Pd2NiV4 (space group No. 65) | DFT-PBEsol | formation energy: -0.08 eV/atom
InK4Br2Cl3 (space group No. 12) | DFT (r2SCAN) | formation energy: -1.90 eV/atom